When Cd$_2$SSe in I2$_1$2$_1$2$_1$ (+1% biaxial strain in the (001) plane) is calculated with LDA, the electron band mass is 0.05 m₀.

We ran revPBE on ZnGeO2 in Cmc21 and found that its electron band mass is 0.35 m₀.

When Zn$_2$SSe in P-4m2 (-0.75% biaxial strain in the (110) plane) is calculated with PBE+D3(BJ), the electron band mass is 0.14 m₀.

We ran rev-vdW-DF2 on Ge4SSeTe2 in Pm and found that its electron band mass is 0.18 m₀.

When InGaS$_2$ in P3m1 is calculated with r2SCAN+D3(BJ), the electron band mass is 0.20 m₀.

We ran LAK on Ge$_3$SiO$_8$ in C2/m (-1% uniaxial strain along [001]) and found that its electron band mass is 0.32 m₀.

When LaScAl$_2$O$_6$ in P-3m1 is calculated with r2SCAN, the electron band mass is 2.33 m₀.

We ran r2SCAN on Mg2GeO4 in P-3m1 (+1.6% uniaxial strain along [11-20], other dimensions held) and found that its electron band mass is 0.39 m₀.

We ran r2SCAN on CdPbSeTe in P3m1 and found that its electron band mass is 0.35 m₀.

When In$_4$Se$_3$S in P3m1 is calculated with LDA (remark: doubtful: the gap is so narrow that the bands may be inverted), the electron band mass is 0.06 m₀.

When Si2GeO6 in C2 (+3.6% biaxial strain in the (001) plane) is calculated with PBE, the electron band mass is 0.54 m₀.

We ran LDA on MgSn$_3$Cd$_2$O$_6$ in P4mm (at 3 GPa) and found that its electron band mass is 1.29 m₀.

We ran TPSS on SnGe2O6 in C2 (-2.4% biaxial strain in the (001) plane) and found that its electron band mass is 0.40 m₀.

We ran PBE on Ge$_2$HfTiO$_6$ in Fm-3m (on the lattice of Sn2HfTiO6) and found that its electron band mass is 0.29 m₀.

We ran LDA on InTaCl$_8$ in P2 (remark: doubtful: it relaxed to a cell whose proportions differ from the given one's by over 8%) and found that its electron band mass is 1.51 m₀.

When tetragonal tungsten(VI) oxide in P4/ncc (+2.4% biaxial strain in the (001) plane) is calculated with WC (remark: doubtful), the electron band mass is 0.23 m₀. Experimentally, unstrained WO3 (P21/c) has an electron mass of 0.9 m_e (298 K, approximate value).

We ran LDA on ZnPbO$_2$ in P4mm (-1% uniaxial strain along [100]) (remark: doubtful) and found that its electron band mass is 0.60 m₀.

When CSi$_5$N$_8$ in I-4 (-1.5% uniaxial strain along [001], other dimensions held) is calculated with PBEsol, the electron band mass is 0.54 m₀.

We ran LDA on BaSnZr2O6 in Pmm2 (-3.6% biaxial strain in the (010) plane) and found that its electron band mass is 0.83 m₀.

When MgZnSe$_2$ in Cm (+2.4% uniaxial strain along [001]) is calculated with LDA, the electron band mass is 0.13 m₀.

When HfO$_2$ (hafnia) in P4$_2$/nmc (+4.5% biaxial strain in the (001) plane) is calculated with PBE, the electron band mass is 0.75 m₀.

When Sn$_3$GeO$_8$ in C2/m (-1.5% uniaxial strain along [100]) is calculated with PBE, the electron band mass is 0.17 m₀.

We ran PBE on LiBeAs in P4/nmm (+2% uniaxial strain along [100]) and found that its electron band mass is 0.32 m₀.

We ran LDA on AgBr (silver(I) bromide) in F-43m (+0.5% biaxial strain in the (001) plane) and found that its electron band mass is 0.18 m₀. Measurements on unstrained AgBr (Fm-3m) find an electron mass of 0.29 m_e.